RPA+ on r2SCAN's orbitals predicts that interstitial lithium (Li_i) diffusion in aluminium arsenide (q = +1) has a migration energy for three-dimensional diffusion of 0.69 eV. DD-RSH-CAM predicts that a substitutional nitrogen impurity at the oxygen site in C10H10Na2O8S2 [P21/c] (reduced coordinates (0.18, 0.61, 0.84), position 4e) has a (0/+) charge transition level above the VBM of 1.56 eV, a (0/+) charge transition level below the CBM of 3.88 eV, a (−/0) charge transition level above the VBM of 3.46 eV and a (−/0) charge transition level below the CBM of 1.99 eV. r2SCAN+rVV10 gives PaCl3 [Cmcm] a monolayer ionization energy of 4.40 eV, a monolayer electron affinity χ of 3.84 eV, a layer thickness between outermost atomic planes of 4.45 Å, a bulk interlayer spacing of 7.09 Å and a closest atomic contact between neighboring layers of 3.40 Å. r2SCAN gives the (110) surface of 3C-SiC [F-43m] (ending in SiC over SiC) a surface energy per unit area of 3.19 J/m². Experiment gives SiC (hexagonal, P63mc) a mean surface energy of 3 J/m².